Calculated properties

a NiIrO4(110) slab in Cmmm (top layer a half-occupied layer of Ni, then O) was studied in r2SCAN meta-GGA, where its site-projected magnetic moment of the outermost Ni atoms equals 1.19 μ_B.